Computed values

Calculations on Cu2MoO4 (Fddd) with r2SCAN+U+rVV10 yield a heat of formation of -1.23 eV/atom.

Calculations on BCoW (Pnma, #62) with r²SCAN yield a heat of formation of -0.37 eV/atom.

Calculations on F8GaLi5 (P4332, #212) with r²SCAN yield a heat of formation of -3.11 eV/atom.

Calculations on magnesium scandium selenide spinel with r²SCAN yield a heat of formation of -1.83 eV/atom.

Calculations on BCa3O3Sb (P63/mmc, #194) with r2SCAN+rVV10 yield a heat of formation of -2.63 eV/atom.

Calculations on AsCuGeSe (R3m, #160) with HSEsol yield a heat of formation of -0.23 eV/atom.

Calculations on Zn3P2S8 (P-4n2) with HSE yield a heat of formation of -0.56 eV/atom.

With rev-vdW-DF2, we obtain for Br3Cl (P-1, #2) a heat of formation of -0.05 eV/atom.

With r2SCAN+rVV10, we obtain for GeV5 (Cmmm, #65) a heat of formation of -0.23 eV/atom.

Calculations on FeIrMn2P2 (Pmc21, #26) with r²SCAN yield a heat of formation of -0.56 eV/atom.

With r²SCAN, we obtain for Fe3Ir2 (I4/mmm, #139) a heat of formation of -0.15 eV/atom.

Calculations on half-Heusler LiMgSb with r²SCAN yield a heat of formation of -0.49 eV/atom.

With r²SCAN, we obtain for LaNNi (P42/mmc, #131) a heat of formation of -0.95 eV/atom.

With r²SCAN, we obtain for Al2Ru (Fddd, #70) a heat of formation of -0.77 eV/atom.

With r²SCAN, we obtain for Er2Os3Ir (P63/mmc) a heat of formation of -0.56 eV/atom.

Calculations on CaPb2Bi2 (Cmcm) with r²SCAN yield a heat of formation of -0.34 eV/atom.

Calculations on dhcp iron monohydride with r²SCAN yield a heat of formation of 0.07 eV/atom.

Calculations on Co2Fe2Ge (R-3m, #166) with r²SCAN yield a heat of formation of -0.13 eV/atom.

Calculations on SSn3Te2 (P-3m1, #164) with r2SCAN+rVV10 yield a heat of formation of -0.31 eV/atom.

Calculations on Ba4FeNbO8 (P21/c, #14) with r2SCAN+U yield a heat of formation of -2.93 eV/atom.

With r2SCAN+rVV10, we obtain for Al2As3In (Cc, #9) a heat of formation of -0.52 eV/atom.

With r2SCAN+rVV10, we obtain for 1T-chromium diselenide a heat of formation of -0.65 eV/atom.

With r²SCAN, we obtain for H8K2Mg3 (Cmmm, #65) a heat of formation of -0.31 eV/atom.

Calculations on B4F2O6Sr (P-1, #2) with r²SCAN yield a heat of formation of -2.96 eV/atom.